Computed values

DFT-PBEsol gives a neutral O vacancy (next to 2 Mg and 4 Mn) in Mg3Mn2O5 (C2/m) (30-atom cell, from the pure elements) (remark: not the ground state; doubtful) a defect formation energy of 4.8 eV. DFT-PBE predicts that the neutral Zn self-interstitial (Zn_i) in trigonal MgCd2Zn3O6 (P3m1) (pure-element reservoirs, 36-atom supercell) has a defect formation energy of 1.7 eV. MACE-MPA-0 (machine-learned potential) predicts that a neutral N vacancy (site 2 of 2) in Zr5CN4 (R-3m) (30-atom cell, from the pure elements) has a defect formation energy of 3.0 eV. DFT-PBEsol gives a neutral Si monovacancy (VSi) in LiNbO3-type magnesium metasilicate (pure-element reservoirs, 40-atom supercell) a defect formation energy of 13.5 eV. DFT (LDA) gives a neutral Ga monovacancy (VGa) (6-fold site) in monoclinic GaAlO3 (Cm) (pure-element reservoirs, 30-atom supercell) (remark: doubtful: it includes the strain energy of another functional's geometry) a defect formation energy of 10.2 eV. PET-OMat-S (machine-learned potential) predicts that a neutral P vacancy (site 3 of 3) in Ga2BP3 (Cc) (36-atom cell, from the pure elements) has a defect formation energy of 3.3 eV. DFT-PBE predicts that a neutral V vacancy in V2AlO4 (I41/amd) (28-atom cell, from the pure elements) has a defect formation energy of 1.4 eV. DFT-PBE predicts that neutral antisite Fe on the Zn sublattice (FeZn) in tetragonal ZFO (ZnFe2O4) (I41/amd) (pure-element reservoirs, 28-atom supercell) has a defect formation energy of 0.3 eV. PET-OMat-S (machine-learned potential) predicts that neutral antisite C on the Si sublattice (CSi) (site 1 of 4) in monoclinic SnSi4C5 (Cm) (pure-element reservoirs, 30-atom supercell) has a defect formation energy of 3.7 eV. revPBE+D3 gives a neutral Sn monovacancy (VSn) in rhombohedral Mg2SnGeO6 (R3) (pure-element reservoirs, 40-atom supercell) (remark: doubtful: it includes the strain energy of another functional's geometry) a defect formation energy of 10.9 eV. rSCAN predicts that a neutral Cu-on-Al antisite (8-fold site) in IrCu2Al3 (Cmmm) (24-atom cell, from the pure elements) (remark: doubtful: it includes the strain energy of another functional's geometry) has a defect formation energy of 0.7 eV. PET-MAD-S 1.6 (machine-learned potential) gives a neutral Se monovacancy (VSe) (site 2 of 2) in trigonal Cd4SSe2Te (P3m1) (pure-element reservoirs, 32-atom supercell) (remark: doubtful) a defect formation energy of 3.0 eV. PET-OMat-S (machine-learned potential) predicts that neutral antisite Ge on the Se sublattice (GeSe) in tetragonal ThGeSe (I4/mmm) (pure-element reservoirs, 30-atom supercell) has a defect formation energy of 2.9 eV. PBE+D3 predicts that neutral interstitial H (H_i) in orthorhombic LiLa4AuO8 (Cmmm) (pure-element reservoirs, 28-atom supercell) (remark: doubtful: it includes the strain energy of another functional's geometry) has a defect formation energy of 0.3 eV. DFT (LDA) predicts that neutral antisite S on the Se sublattice (SSe) (site 1 of 5) in triclinic Zr2Sn2S3Se5 (P1) (pure-element reservoirs, 24-atom supercell) (remark: doubtful: it includes the strain energy of another functional's geometry) has a defect formation energy of -0.3 eV. PET-OMAD-S (machine-learned potential) predicts that a neutral N monovacancy (VN) (next to 2 In, 1 Sc and 3 Y) in monoclinic Y2Sc2InN5 (C2/m) (pure-element reservoirs, 30-atom supercell) has a defect formation energy of 2.6 eV. PBEsol+D3(BJ) predicts that neutral antisite Mg on the Cd sublattice (MgCd) in trigonal MgCdS2 (P3m1) (pure-element reservoirs, 36-atom supercell) (remark: doubtful: it includes the strain energy of another functional's geometry) has a defect formation energy of -1.6 eV. r2SCAN+D3(BJ)-ATM predicts that a neutral O vacancy (site 1 of 3) in Sn3GeO8 (C2/m) (36-atom cell, from the pure elements) has a defect formation energy of 4.7 eV. PBE+D3(BJ) predicts that a neutral S monovacancy (VS) in trigonal Mo2SSe3 (P3m1) (pure-element reservoirs, 24-atom supercell) has a defect formation energy of 3.6 eV. vdW-DF-cx predicts that a neutral Te monovacancy (VTe) in trigonal W2Se3Te (P-3m1) (pure-element reservoirs, 36-atom supercell) (remark: doubtful: it includes the strain energy of another functional's geometry) has a defect formation energy of 2.1 eV. DFT-PBEsol gives a neutral N monovacancy (VN) (site 1 of 6) in triclinic InGa2Al3N6 (P1) (pure-element reservoirs, 24-atom supercell) (remark: doubtful: it relaxed to a cell whose proportions differ from the given one's by over 8%) a defect formation energy of 3.9 eV. MACE-MPA-0+D3(BJ) (machine-learned potential) predicts that neutral antisite Sr on the Ca sublattice (SrCa) in rhombohedral SrCaSTe (R3m) (pure-element reservoirs, 28-atom supercell) has a defect formation energy of 0.0 eV. PET-OMAD-S (machine-learned potential) gives a neutral Zr monovacancy (VZr) in cubic Hf3ZrN4 (Pm-3m) (pure-element reservoirs, 32-atom supercell) a defect formation energy of 2.9 eV. DFT-PBEsol predicts that neutral antisite Hg on the Mg sublattice (HgMg) in trigonal MgCdHgSe3 (P3m1) (pure-element reservoirs, 24-atom supercell) has a defect formation energy of 2.1 eV.